Simulation summary

| compound | symmetry | theory | small-sphere absorption in water over the 400–700 nm range [μm²/μm³] | small-sphere absorption in water over the 700–1350 nm range [μm²/μm³] |
|---|---|---|---|---|
| Mn2FeCuN | P4/mmm | DFT-r2SCAN | 16 | 6.4 |